Formula & Symmetry & Method & Mean atomic volume [Å^3/atom] \\
\hline
SrHg$_{2}$Te$_{3}$ & Cc & r2SCAN+rVV10 & 34.2 \\
Sr3Cu4Zn4 & Immm & r2SCAN+rVV10 & 21.0 \\
Sc$_{16}$RhAl$_{47}$ & I4/mmm & DFT (r2SCAN) & 17.0 \\
GdMn3V4O12 & Im-3 & r2SCAN+U & 10.3 \\